DFT results

the gas-phase protolysis SnCl4 + (CH3)3CNH2 → Sn((CH3)3CNH)Cl3 + HCl by transition-state theory with Eckart tunneling on PBE0-D3(BJ)//ωB97X-D3(BJ) (remark: the same calculation in ωB97M-V missed its lab check on rates) → log10 of the rate constant in cm³ molecule⁻¹ s⁻¹ (100 °C, high-pressure limit) -19.0, log10 of the rate constant in cm³ molecule⁻¹ s⁻¹ (200 °C, high-pressure limit) -18.1, log10 of the rate constant in cm³ molecule⁻¹ s⁻¹ (300 °C, high-pressure limit) -17.5, log10 of the rate constant in cm³ molecule⁻¹ s⁻¹ (400 °C, high-pressure limit) -17.1
gas-phase reaction VCl$_4$ + H$_2$O$_2$ → V(OOH)Cl$_3$ + HCl by transition-state theory with Eckart tunneling on r2SCAN-D4//ωB97X-D3(BJ) (remark: the same calculation in ωB97M-V missed its lab check on rates) → log10 of the rate constant in cm³ molecule⁻¹ s⁻¹ (100 °C, high-pressure limit) -14.7, log10 of the rate constant in cm³ molecule⁻¹ s⁻¹ (200 °C, high-pressure limit) -14.6, log10 of the rate constant in cm³ molecule⁻¹ s⁻¹ (300 °C, high-pressure limit) -14.4, log10 of the rate constant in cm³ molecule⁻¹ s⁻¹ (400 °C, high-pressure limit) -14.3
the gas-phase oxidative addition Rh(CH2CHCH2)(CO) + SiH2Cl2 → Rh(CH2CHCH2)(SiH2Cl)Cl(CO) by transition-state theory with Eckart tunneling on r2SCAN-D4//ωB97X-D3(BJ) (remark: the same calculation in ωB97M-V missed its lab check on rates; part of the path wasn't followed, so the barrier may be higher; a lower saddle may exist; overstated, as the saddle lies below the reactants; may be far slower at low pressure) → log10 of the rate constant in cm³ molecule⁻¹ s⁻¹ (100 °C, high-pressure limit) -9.6, log10 of the rate constant in cm³ molecule⁻¹ s⁻¹ (200 °C, high-pressure limit) -9.5, log10 of the rate constant in cm³ molecule⁻¹ s⁻¹ (300 °C, high-pressure limit) -9.6, log10 of the rate constant in cm³ molecule⁻¹ s⁻¹ (400 °C, high-pressure limit) -10.1
the gas-phase silylation MoOCl3 + SiH2Cl2 → MoO(SiHCl2)Cl2 + HCl by transition-state theory with Eckart tunneling on PW6B95-D3(BJ)//ωB97X-D3(BJ) (remark: not checked against measurements) → log10 of the rate constant in cm³ molecule⁻¹ s⁻¹ (100 °C, high-pressure limit) -30.4, log10 of the rate constant in cm³ molecule⁻¹ s⁻¹ (200 °C, high-pressure limit) -27.2, log10 of the rate constant in cm³ molecule⁻¹ s⁻¹ (300 °C, high-pressure limit) -25.1, log10 of the rate constant in cm³ molecule⁻¹ s⁻¹ (400 °C, high-pressure limit) -23.5
the gas-phase protolysis Mo(NH2)2F4 + NH3 → Mo(NH2)3F3 + HF by transition-state theory with Eckart tunneling on r2SCAN-D4//ωB97X-D3(BJ) (remark: the same calculation in ωB97M-V missed its lab check on rates) → log10 of the rate constant in cm³ molecule⁻¹ s⁻¹ (100 °C, high-pressure limit) -21.0, log10 of the rate constant in cm³ molecule⁻¹ s⁻¹ (200 °C, high-pressure limit) -19.5, log10 of the rate constant in cm³ molecule⁻¹ s⁻¹ (300 °C, high-pressure limit) -18.5, log10 of the rate constant in cm³ molecule⁻¹ s⁻¹ (400 °C, high-pressure limit) -17.7
gas-phase silylation MoHCp(CO)3 + SiH4 → MoH(SiH3)(CO)3 + CpH by transition-state theory with Eckart tunneling on PBE0-D3(BJ)//ωB97X-D3(BJ) (remark: not checked against measurements; a lower saddle may exist) → log10 of the rate constant in cm³ molecule⁻¹ s⁻¹ (100 °C, high-pressure limit) -41.4, log10 of the rate constant in cm³ molecule⁻¹ s⁻¹ (200 °C, high-pressure limit) -35.3, log10 of the rate constant in cm³ molecule⁻¹ s⁻¹ (300 °C, high-pressure limit) -31.3, log10 of the rate constant in cm³ molecule⁻¹ s⁻¹ (400 °C, high-pressure limit) -28.5
the gas-phase addition Mo((CH3)3CN)2Cl2 + BH3 → MoH(BH2NC(CH3)3)((CH3)3CN)Cl2 by transition-state theory with Eckart tunneling on PW6B95-D3(BJ)//ωB97X-D3(BJ) (remark: not checked against measurements; in ωB97M-V at 300 °C it's limited by collisions, so only an upper bound; overstated, as the saddle lies below the reactants; may be far slower at low pressure) → log10 of the rate constant in cm³ molecule⁻¹ s⁻¹ (100 °C, high-pressure limit) -9.2, log10 of the rate constant in cm³ molecule⁻¹ s⁻¹ (200 °C, high-pressure limit) -9.2, log10 of the rate constant in cm³ molecule⁻¹ s⁻¹ (300 °C, high-pressure limit) -9.1, log10 of the rate constant in cm³ molecule⁻¹ s⁻¹ (400 °C, high-pressure limit) -9.1
the gas-phase protolysis Cu(hfac)(cod) + HI → Cu(cod)I + Hhfac, Hhfac: hexafluoroacetylacetone (enol), cod: 1,5-cyclooctadiene, hfac: hexafluoroacetylacetonate by transition-state theory with Eckart tunneling on r2SCAN-D4//ωB97X-D3(BJ) (remark: the same calculation in ωB97M-V missed its lab check on rates) → log10 of the rate constant in cm³ molecule⁻¹ s⁻¹ (100 °C, high-pressure limit) -16.2, log10 of the rate constant in cm³ molecule⁻¹ s⁻¹ (200 °C, high-pressure limit) -15.7, log10 of the rate constant in cm³ molecule⁻¹ s⁻¹ (300 °C, high-pressure limit) -15.3, log10 of the rate constant in cm³ molecule⁻¹ s⁻¹ (400 °C, high-pressure limit) -15.1
Hf(CH$_3$O)$_4$ + SiH$_3$N(CH$_3$)$_2$ → Hf(N(CH$_3$)$_2$)(CH$_3$O)$_3$ + SiH$_3$OCH$_3$ (ligand exchange, gas phase) by transition-state theory with Eckart tunneling on PBE0-D3(BJ)//ωB97X-D3(BJ) (remark: not checked against measurements; part of the path wasn't followed, so the barrier may be higher) → log10 of the rate constant in cm³ molecule⁻¹ s⁻¹ (100 °C, high-pressure limit) -19.1, log10 of the rate constant in cm³ molecule⁻¹ s⁻¹ (200 °C, high-pressure limit) -18.2, log10 of the rate constant in cm³ molecule⁻¹ s⁻¹ (300 °C, high-pressure limit) -17.6, log10 of the rate constant in cm³ molecule⁻¹ s⁻¹ (400 °C, high-pressure limit) -17.1
gas-phase oxidative addition of H$_2$O to Ru(CH$_2$CHCH$_2$)$_2$ to form RuH(CH$_2$CHCH$_2$)$_2$(OH) by transition-state theory with Eckart tunneling on r2SCAN-D4//ωB97X-D3(BJ) (remark: the same calculation in ωB97M-V missed its lab check on rates; may be far slower at low pressure) → log10 of the rate constant in cm³ molecule⁻¹ s⁻¹ (100 °C, high-pressure limit) -15.2, log10 of the rate constant in cm³ molecule⁻¹ s⁻¹ (200 °C, high-pressure limit) -14.9, log10 of the rate constant in cm³ molecule⁻¹ s⁻¹ (300 °C, high-pressure limit) -14.7, log10 of the rate constant in cm³ molecule⁻¹ s⁻¹ (400 °C, high-pressure limit) -14.5
vapor-phase conversion of ReF$_6$ to Re(N(CH$_3$)$_2$)F$_5$ by protonolysis with HN(CH$_3$)$_2$ (byproduct HF) by transition-state theory with Eckart tunneling on r2SCAN-D4//ωB97X-D3(BJ) (remark: the same calculation in ωB97M-V missed its lab check on rates; strong spin-orbit coupling is left out) → log10 of the rate constant in cm³ molecule⁻¹ s⁻¹ (100 °C, high-pressure limit) -18.6, log10 of the rate constant in cm³ molecule⁻¹ s⁻¹ (200 °C, high-pressure limit) -17.9, log10 of the rate constant in cm³ molecule⁻¹ s⁻¹ (300 °C, high-pressure limit) -17.4, log10 of the rate constant in cm³ molecule⁻¹ s⁻¹ (400 °C, high-pressure limit) -17.0
the gas-phase ligand exchange HfI4 + In(CH3)3 → Hf(CH3)I3 + In(CH3)2I by transition-state theory with Eckart tunneling on ωB97M-V//ωB97X-D3(BJ) (remark: not checked against measurements; overstated, as the saddle lies below the reactants) → log10 of the rate constant in cm³ molecule⁻¹ s⁻¹ (100 °C, high-pressure limit) -13.2, log10 of the rate constant in cm³ molecule⁻¹ s⁻¹ (200 °C, high-pressure limit) -13.7, log10 of the rate constant in cm³ molecule⁻¹ s⁻¹ (300 °C, high-pressure limit) -13.9, log10 of the rate constant in cm³ molecule⁻¹ s⁻¹ (400 °C, high-pressure limit) -14.1
gas-phase reaction B(CH$_3$)$_3$ + CH$_3$CH$_2$OH → B(CH$_3$)$_2$(OCH$_2$CH$_3$) + CH$_4$ by transition-state theory with Eckart tunneling on r2SCAN-D4//ωB97X-D3(BJ) (remark: the same calculation in ωB97M-V missed its lab check on rates) → log10 of the rate constant in cm³ molecule⁻¹ s⁻¹ (100 °C, high-pressure limit) -24.1, log10 of the rate constant in cm³ molecule⁻¹ s⁻¹ (200 °C, high-pressure limit) -22.3, log10 of the rate constant in cm³ molecule⁻¹ s⁻¹ (300 °C, high-pressure limit) -21.0, log10 of the rate constant in cm³ molecule⁻¹ s⁻¹ (400 °C, high-pressure limit) -20.0
gas-phase protolysis MnCp2 + CH3C(O)OH → Mn(CH3C(O)O)Cp + CpH by transition-state theory with Eckart tunneling on PBE0-D3(BJ)//ωB97X-D3(BJ) (remark: the same calculation in ωB97M-V missed its lab check on rates; a ground state's spin is unsure) → log10 of the rate constant in cm³ molecule⁻¹ s⁻¹ (100 °C, high-pressure limit) -12.5, log10 of the rate constant in cm³ molecule⁻¹ s⁻¹ (200 °C, high-pressure limit) -12.9, log10 of the rate constant in cm³ molecule⁻¹ s⁻¹ (300 °C, high-pressure limit) -13.2, log10 of the rate constant in cm³ molecule⁻¹ s⁻¹ (400 °C, high-pressure limit) -13.3
gas-phase reaction RuF5 + HBr → RuBrF4 + HF by transition-state theory with Eckart tunneling on PBE0-D3(BJ)//ωB97X-D3(BJ) (remark: the same calculation in ωB97M-V missed its lab check on rates; in ωB97M-V at 300 °C it's limited by collisions, so only an upper bound; overstated, as the saddle lies below the reactants) → log10 of the rate constant in cm³ molecule⁻¹ s⁻¹ (100 °C, high-pressure limit) -9.5, log10 of the rate constant in cm³ molecule⁻¹ s⁻¹ (200 °C, high-pressure limit) -9.5, log10 of the rate constant in cm³ molecule⁻¹ s⁻¹ (300 °C, high-pressure limit) -9.5, log10 of the rate constant in cm³ molecule⁻¹ s⁻¹ (400 °C, high-pressure limit) -9.5
abstraction reaction NH$_2$ + Cu(Me-amd) → NH$_3$ + Cu(CH$_3$NC(CH$_3$)NCH$_2$) (gas phase), Me-amd: N,N'-dimethylacetamidinate by transition-state theory with Eckart tunneling on r2SCAN-D4//ωB97X-D3(BJ) (remark: not checked against measurements; in ωB97M-V at 300 °C it's limited by collisions, so only an upper bound; overstated, as the saddle lies below the reactants; the pair may be trapped as a complex) → log10 of the rate constant in cm³ molecule⁻¹ s⁻¹ (100 °C, high-pressure limit) -9.2, log10 of the rate constant in cm³ molecule⁻¹ s⁻¹ (200 °C, high-pressure limit) -9.2, log10 of the rate constant in cm³ molecule⁻¹ s⁻¹ (300 °C, high-pressure limit) -9.1, log10 of the rate constant in cm³ molecule⁻¹ s⁻¹ (400 °C, high-pressure limit) -9.1